DFT results

1. h-BN (P63/mmc), vacancy of N, at the measured lattice, charge +1: r2SCAN (remark: such values missed their lab check, which had only other elements) initial-state B 1s core-level shift (CLS) in binding energy vs. pristine bulk, mean over 2 atoms 1.4 Å from the defect centre 2.46 eV, initial-state chemical shift of the boron 1s binding energy for one atom 1.5 Å from the centre of the defect, referenced to the perfect lattice 2.45 eV, initial-state B 1s core-level shift (CLS) in binding energy vs. pristine bulk, mean over 3 atoms 2.9 Å from the defect centre 1.09 eV, initial-state B 1s core-level shift (CLS) in binding energy vs. pristine bulk, mean over 2 atoms 3.3 Å from the defect centre 0.53 eV